Sr2PdCu3Ga4 [P-4m2, No. 115]
functional: r2SCAN
imaginary part of the interband dielectric function at 0.5 eV: 73
imaginary part of the interband dielectric function at 0.75 eV: 52
imaginary part of the interband dielectric function at 1 eV: 40
imaginary part of the interband dielectric function at 1.25 eV: 26
imaginary part of the interband dielectric function at 1.5 eV: 23
imaginary part of the interband dielectric function at 2 eV: 11

NaSr2BiO [P4/mmm]
functional: r2SCAN+rVV10 shifted to the HSE06 gap
index of refraction at 589 nm for light polarized perpendicular to the c-axis: 3.08
refractive index for 589 nm light polarised parallel to the c-axis: 3.02

ZrCo6As4 [P-6m2, No. 187]
functional: r2SCAN
average Zr Bader charge: 1.71 e
average Co Bader charge: 0.09 e
average As Bader charge: -0.57 e

BiZrGe2O8 [I-4m2, No. 119]
functional: r2SCAN
n(Bi 6s) per atom summed over filled states: 1.5
bismuth 6s band centre (filled states only, Fermi level at zero): -8.53 eV
n(Bi 6p) per atom summed over filled states: 1.1
bismuth 6p band centre (filled states only, Fermi level at zero): -5.02 eV
n(Zr 4d) per atom summed over filled states: 1.7
zirconium 4d band centre (filled states only, Fermi level at zero): -4.23 eV

LaVN3 [P1]
functional: r2SCAN
stiffness matrix element C24: 6.0 GPa
stiffness matrix element C25: 10.3 GPa
stiffness matrix element C26: -1.3 GPa
stiffness matrix element C34: 1.4 GPa
stiffness matrix element C35: 6.8 GPa
stiffness matrix element C36: 1.9 GPa

GaSI [Pca21, No. 29]
functional: r2SCAN shifted to the HSE06 gap+SOC
n∞: 2.21
electronic part of the relative permittivity (εel): 4.90
index of refraction n for 589 nm light: 2.33
optical anisotropy Δn in the long-wavelength limit: 0.186
double refraction for 589 nm light: 0.226
constringence: 13

Sc2MnCuC [P4/mmm, No. 123]
functional: r2SCAN
Re εr at 633 nm wavelength: 2.8
Im(ε) at 633 nm: 11

YVSbO6 [Cc]
functional: r2SCAN+U
local magnetic moment on V: 0.81 μ_B

BiAuBr6 [P-1, No. 2]
functional: r2SCAN+rVV10
shortest Au–Br bond length: 2.44 angstrom
shortest Bi–Br bond length: 2.78 angstrom

Rb3WF8 [Cmc21, No. 36]
functional: r2SCAN+U
E(VB) − E(VB−1) in the spin channel of the valence-band maximum: 0.00 eV
energy distance to the opposite-spin VBM: 1.18 eV

ordered RaSe0.5S0.5 [R-3m, No. 166]
functional: r2SCAN+rVV10 shifted to the HSE06 gap
n∞: 2.12
electronic part of the relative permittivity (εel): 4.51
index of refraction n for 589 nm light: 2.23
optical anisotropy Δn in the long-wavelength limit: 0.002
double refraction for 589 nm light: 0.002
constringence: 14

Rb2TeCl4F2 [C2/m, No. 12]
functional: r2SCAN+rVV10 shifted to the HSE06 gap
n(589 nm) at 50° from the a axis: 1.71
refractive index at 589 nm at 39° to the c axis: 2.07
refractive index nb at 589 nm: 2.13

PbTe [I4/mmm]
functional: r2SCAN+rVV10
average atomic basin volume of lead from Bader analysis: 30.6 Å3
average atomic basin volume of tellurium from Bader analysis: 42.2 Å3

Cu3MnTe2S2 [Cmm2]
functional: HSE06
theoretical band gap: 0.00 eV

C4H10Sb [P-1, No. 2]
functional: r2SCAN+rVV10 shifted to the HSE06 gap
n∞: 2.11
electronic part of the relative permittivity (εel): 4.47
index of refraction n for 589 nm light: 2.70
optical anisotropy Δn in the long-wavelength limit: 0.827
double refraction for 589 nm light: 2.195
direct absorption onset at α = 1 μm⁻¹: 1.88 eV

Tl2Cu3(SeO3)4 [P-1, No. 2]
functional: r2SCAN+U
max. atomic-sphere spin moment ms: 0.73 μ_B

CoPd8 [I4/mmm, No. 139]
functional: r2SCAN
intraband plasma frequency: 5.66 eV
Fermi-surface rms average of vF: 4.26 ×10⁵ m/s
ρ0 × λ: 8.51 ×10⁻¹⁶ Ω m²
minimum plasma frequency: 5.65 eV
Drude plasma energy (maximum over directions): 5.68 eV
ρλ product along the best axis: 8.32 ×10⁻¹⁶ Ω m²

LiRhPtGa [F-43m]
functional: r2SCAN
volume-normalised absorption cross-section of a small spherical particle in water over 400–700 nm: 18 μm²/μm³
volume-normalised absorption cross-section of a small spherical particle in water over 700–1350 nm: 6.1 μm²/μm³

C12H24B2F8GdNa5O21 [R32, No. 155]
functional: r2SCAN+rVV10 shifted to the HSE06 gap
n∞: 1.49
electronic part of the relative permittivity (εel): 2.22
index of refraction n for 589 nm light: 1.50
optical anisotropy Δn in the long-wavelength limit: 0.004
double refraction for 589 nm light: 0.003
constringence: 76

C12H13Cl3N4O [P-1]
functional: r2SCAN+rVV10
effective mass of electrons: 6.60 m₀

copper [Fm-3m, No. 225]
functional: r2SCAN
imaginary part of the interband dielectric function at 3 eV: 6.8
imaginary part of the interband dielectric function at 5 eV: 7.2

Cs2SnBr5F [I4mm, No. 107]
functional: r2SCAN+rVV10
hole eff. mass (ab plane): 0.94 m₀

V2Os2Al [I4/mmm, No. 139]
functional: r2SCAN
zz component of the V electric-field-gradient tensor in its principal axis system: 0.89 ×10²¹ V/m²
vanadium electric field gradient (EFG) asymmetry parameter: 0.00
magnitude of the V quadrupole coupling constant: 1.12 MHz
max. NQR freq. (V): 0.239 MHz
zz component of the Al electric-field-gradient tensor in its principal axis system: -0.50 ×10²¹ V/m²
aluminum electric field gradient (EFG) asymmetry parameter: 0.00

YNi2Ga2 [I4/mmm]
functional: r2SCAN
lightness in the CIE L*a*b* color space: 77
CIELAB a* (+ red, − green): 2
colour coordinate b*: 9
chroma C*: 9